TASK on r2SCAN geometries gives the monoclinic β polymorph of Ga2O3 (C2/m) with Ga-site Ce doping (site fraction 8.33%, dopant density 3.2×10²¹/cm³) (r2SCAN cell dimensions of the dopant-free crystal, periodic neutral dopants on 6-coordinate sites with O ligands, spin-orbit effects excluded) (remark: not checked against measurements; dopant states pin the Fermi level, so the carrier count is an estimate; the valence band edge is ill-defined) a mean energy of the lowest majority-spin Ce f level in the conduction band (above the valence band edge) of 4.74 eV, a bottom of the lowest majority-spin Ce f level in the conduction band (above the valence band edge) of 4.70 eV, a top of the lowest majority-spin Ce f level in the conduction band (above the valence band edge) of 4.75 eV, a filling of the lowest majority-spin Ce f level in the conduction band of 91 % and a share on Ce of the lowest majority-spin Ce f level in the conduction band of 97 %.